DFT (r2SCAN) run on amorphous Ga-Zn-O with Ga:Zn = 5:1, Ga atom (bonded to 5 O; to 4 O without the defect; 2.58 Å from the defect) at interstitial H (charge -1; as a hydroxyl; nearest metals Ga at 2.5 Å, Zn at 2.5 Å, Ga at 2.6 Å, Ga at 2.7 Å and Ga at 2.9 Å) (remark: not checked against measurements; a learned potential made the glass; metals trap two of the electrons; without the cell's charged background, about 0.2 eV higher per unit of positive charge; with the core hole its sign may differ) finished: Ga 1s binding energy shift in the initial-state approximation, relative to the Ga mean in the pristine film = -0.53 eV, initial-state Ga 1s core-level shift (CLS) from the same atom's binding energy in the pristine structure = -0.26 eV
DFT (r2SCAN) run on non-crystalline Ga2O3, Ga atom (bonded to 4 O; 3.48 Å from the defect) at an O vacancy (charge +2; the missing O was bonded to 3 Ga; nearest metals Ga at 1.9 Å, Ga at 2.1 Å, Ga at 2.4 Å, Ga at 3.5 Å and Ga at 3.5 Å) (remark: not checked against measurements; a learned potential made the glass; without the cell's charged background, about 0.2 eV higher per unit of positive charge; with the core hole its sign may differ) finished: Ga 1s binding energy shift in the initial-state approximation, relative to the Ga mean in the pristine film = -0.10 eV, initial-state Ga 1s core-level shift (CLS) from the same atom's binding energy in the pristine structure = 0.13 eV
DFT (r2SCAN) run on amorphous In-Ga-O with In:Ga = 1:2, Ga atom (bonded to 5 O; 3.12 Å from the defect) at interstitial H (charge -1; as a hydroxyl; nearest metals Ga at 2.5 Å, In at 2.7 Å, Ga at 3.1 Å, In at 3.2 Å and Ga at 3.2 Å) (remark: not checked against measurements; a learned potential made the glass; the structure isn't a minimum in HSE06; metals trap two of the electrons, and in HSE06 such forms are almost never as stable as charge +1; includes a lasting rearrangement of the glass; without the cell's charged background, about 0.2 eV higher per unit of positive charge; with the core hole its sign may differ) finished: Ga 1s binding energy shift in the initial-state approximation, relative to the Ga mean in the pristine film = -0.39 eV, initial-state Ga 1s core-level shift (CLS) from the same atom's binding energy in the pristine structure = 0.06 eV
DFT (r2SCAN) run on amorphous In-Ga-O with In:Ga = 1:5, Ga atom (bonded to 5 O; 3.11 Å from the defect) at interstitial H (charge -1; as H on metal; nearest metals Ga at 1.5 Å, In at 2.2 Å, Ga at 2.7 Å, Ga at 3.1 Å and Ga at 3.2 Å) (remark: not checked against measurements; a learned potential made the glass; usually not the lowest form at this charge; without the cell's charged background, about 0.2 eV higher per unit of positive charge; with the core hole its sign may differ) finished: Ga 1s binding energy shift in the initial-state approximation, relative to the Ga mean in the pristine film = 0.11 eV, initial-state Ga 1s core-level shift (CLS) from the same atom's binding energy in the pristine structure = 0.00 eV
DFT (r2SCAN) run on amorphous In-Ga-Zn-O (In:Ga:Zn = 2:3:1), Ga atom (bonded to 4 O; 3.43 Å from the defect) at an O vacancy with one H 2.0 Å away (charge -1; as H on metal; the missing O was bonded to 1 In and 2 Ga; the metals nearest to the vacant site are In at 1.5 Å, Ga at 2.0 Å, Ga at 2.6 Å, Zn at 3.3 Å and Ga at 3.4 Å) (remark: not checked against measurements; a learned potential made the glass; it may ionize in a larger cell; metals trap two of the electrons, and in HSE06 such forms are almost never as stable as charge +1; without the cell's charged background, about 0.2 eV higher per unit of positive charge; with the core hole its sign may differ) finished: Ga 1s binding energy shift in the initial-state approximation, relative to the Ga mean in the pristine film = -0.27 eV, initial-state Ga 1s core-level shift (CLS) from the same atom's binding energy in the pristine structure = -0.04 eV
DFT (r2SCAN) run on amorphous In-Ga-Zn-O (In:Ga:Zn = 1:4:1), Ga atom (bonded to 4 O; 3.63 Å from the defect) at an O vacancy holding one H (charge +1; as H on metal; the missing O was bonded to 1 In, 1 Ga and 2 Zn; nearest metals Zn at 1.9 Å, Zn at 1.9 Å, In at 2.2 Å, Ga at 2.5 Å and Ga at 3.6 Å) (remark: not checked against measurements; a learned potential made the glass; without the cell's charged background, about 0.2 eV higher per unit of positive charge; with the core hole its sign may differ) finished: Ga 1s binding energy shift in the initial-state approximation, relative to the Ga mean in the pristine film = 0.35 eV, initial-state Ga 1s core-level shift (CLS) from the same atom's binding energy in the pristine structure = 0.40 eV
DFT (r2SCAN) run on amorphous Ga-Zn oxide (Ga:Zn = 2:1), Ga atom (bonded to 4 O; to 5 O without the defect; 3.42 Å from the defect) at an O vacancy (charge +2; the missing O was bonded to 2 Ga and 1 Zn; nearest metals Ga at 2.3 Å, Ga at 2.5 Å, Ga at 2.6 Å, Zn at 3.1 Å and Ga at 3.4 Å) (remark: not checked against measurements; a learned potential made the glass; without the cell's charged background, about 0.2 eV higher per unit of positive charge; with the core hole its sign may differ) finished: Ga 1s binding energy shift in the initial-state approximation, relative to the Ga mean in the pristine film = 0.10 eV, initial-state Ga 1s core-level shift (CLS) from the same atom's binding energy in the pristine structure = -0.05 eV